Task: estimate the PBEsol result for the (11-20) surface of CuPt-ordered InGaSb2 (R3m) (6.7 Å film).
Answer: IP 4.6 eV

Task: estimate the RPBE+D3 result for a sheet of 1T-SnSe2 (3 layers thick).
Answer: IP 6.0 eV